Simulation summary

## gamma titanium aluminide, (110) surface plane, 17.9 Å thick film
LDA results
density of states within about 0.2 eV of the Fermi level: 0.984 states/eV per atom

## GaAlSb2 in C2/m, neutral Ga-on-Sb antisite, 32-atom cell, from the pure elements
GGA-PBE results
remark: doubtful
defect formation energy: 0.27 eV

## InScNBi in #156, (112̄0) surface plane, 3.6 Å thick film
PW91 results
remark: doubtful: the cells may differ in a second way, such as a distortion that only some of them made, so their differences needn't come from the stated change
density of states within about 0.2 eV of the Fermi level: 0.549 states/eV per atom

## ferrite (iron), (111) surface plane, 4.9 Å thick film
PW91 results
net moment: 2.73 μB/atom

## MnP-type platinum silicide, (001) surface plane, 9.0 Å thick film
GGA-PBEsol results
density of states within about 0.2 eV of the Fermi level: 0.432 states/eV per atom

## TaMoSe4 in P-6m2, As substituting for Se (next to 3 Mo), 1 in 16
optB88-vdW results
density of states within about 0.4 eV of the Fermi level: 0.458 states/eV per atom

## SnPtS₄ in #12, nanosheet, N = 2 layers
PBE+D3(BJ) results
mean electron mass: 0.57 m_e

## NbWSe₃Te in #156, antimony incorporated on the selenium sublattice (Sb_Se) (site 3 of 3), -1% biaxial strain in the (0001) plane, 1/12 doping
rev-vdW-DF2 results
remark: doubtful
density of states within about 0.4 eV of the Fermi level: 0.572 states/eV per atom

## Y₂ScInN₄ in #8
GGA-PBE results
energy of formation: -1.23 eV/atom

## Y4As2Se3 in P-6m2
r²SCAN results
lattice constant a: 8.554 Å
lattice constant c: 3.949 Å
density: 4.926 g/cm³
mean distance to the nearest neighbour: 2.834 Å
mean distance from As to its 6 nearest neighbours: 3.162 Å

## CdGePAs in R3m, (11-20) surface, 4.1 Å film
MACE-MPA-0 (machine-learned potential) results
surface energy: 0.20 J/m2

## elemental silver (Ag) in #166, (101̄1) surface plane, 7.4 Å thick film
r²SCAN results
mean distance to the nearest neighbour: 2.855 Å
distance between the film's outermost nuclei: 5.825 Å
shortest distance between two atoms: 2.836 Å

## TaWMo2 in Cmm2, (010) surface, 11.4 Å film
LDA results
density of states within about 0.2 eV of the Fermi level: 0.725 states/eV per atom

## TaSiAs in #129, neutral silicon-site vacancy (V_Si), 24-atom supercell
GGA-PBE results
mean outward shift of the defect site's first shell of neighbours: -0.024 Å
largest shift of a host atom: 0.087 Å

## Al₃InGa₂N₆ in #1, neutral gallium-site vacancy (V_Ga) (site 2 of 2), 36-atom supercell
r²SCAN results
net spin moment of the cell: 3 μB
largest spin moment on one atom: 0.518 μB

## sodium hydride (NaH) in #225, neutral lithium at an interstitial site (Liᵢ), 32-atom supercell
GGA-PBEsol results
largest shift of a host atom: 0.396 Å

## ZrTi₄N₅ in #71, (001) surface plane, 22.8 Å thick film
MACE-MPA-0 (machine-learned potential) results
surface energy: 2.40 J/m2

## Sc₂Ge₂Te₅ in #164, neutral germanium-site vacancy (V_Ge), 36-atom supercell
rev-vdW-DF2 results
mean outward shift of the defect site's first shell of neighbours: -0.014 Å
largest shift of a host atom: 0.293 Å

## WSSe in #187, neutral selenium-on-sulfur antisite (Se_S), 24-atom supercell, referenced to the pure elements
PET-MAD-S 1.6+D3(BJ) (machine-learned potential) results
defect formation energy: 0.53 eV

## Zr₃ScN₄ in #221
GGA-PBE results
density of states within about 0.4 eV of the Fermi level: 0.302 states/eV per atom

## PbGe₃SSe₃ in #6
rev-vdW-DF2 results
lattice constant a: 4.413 Å
lattice constant b: 3.929 Å
lattice constant c: 11.13 Å
density: 5.971 g/cm³
mean distance to the nearest neighbour: 2.561 Å
β of the conventional cell: 90.36 °

## zinc(II) oxide (ZnO), (101̄0) surface plane, 8.4 Å thick film
GGA-PBEsol results
surface energy: 1.00 J/m2

## InGaSSe in #156, nanosheet, number of layers: 1
PET-MAD-S 1.6+D3(BJ) (machine-learned potential) results
cleavage energy: 0.38 J/m2

## K₂PdAs₂ in #63, (100) surface plane, 13.2 Å thick film
r²SCAN results
remark: doubtful: it includes the strain energy of another functional's geometry
surface energy: 0.35 J/m2